formula	space group	theory	result
SrCuMg30O32	No. 123	DFT (r2SCAN)	bulk over shear modulus 1.35; longitudinal sound speed 9.23 km/s; transverse sound speed 5.64 km/s; mean sound speed 6.22 km/s; Debye temperature 873 K; minimum lattice thermal conductivity 2.5 W/(m K)
Sc4Mg5Pd2	No. 10	DFT (r2SCAN)	absorption of a small sphere in water (400 to 700 nm) 26 μm²/μm³; absorption of a small sphere in water (700 to 1350 nm) 5.7 μm²/μm³